Computed values

the reaction SiOF(g) + e⁻ → SiO⁻(g) + F(g) was studied in PBE0-D3(BJ)//ωB97X-D3(BJ) (remark: not checked against measurements), where its thermochemical threshold at 0 K equals 3.41 eV.
the gas-phase dissociative ionization e⁻ + SiBr3I → SiBr2I⁺ + Br + 2 e⁻ was studied in PBE0-D3(BJ)//ωB97X-D3(BJ) (remark: not checked against measurements), where its thermochemical threshold at 0 K equals 11.16 eV.